Calculated properties

| Formula | Symmetry | System | Theory | Result |
|---|---|---|---|---|
| WPtRhCo | Pma2 | 2 + 2 superlattice | PBEsol | density of states within about 0.4 eV of the Fermi level 0.821 states/eV per atom; spin polarisation near the Fermi level -7.04 %; largest spin moment on one atom 0.737 μB |
| LiSmTeSe | R3m, rhombohedral | 1/1 SL | HSE06 | magnetic moment 1.25 μB per atom |
| ScAuCd | P4/mmm, tetragonal | - | OFR2 | volume 19.2 Å³ per atom |
| CdTiGa2 | P4/mmm, tetragonal | - | rev-vdW-DF2 | volume 16.8 Å³ per atom |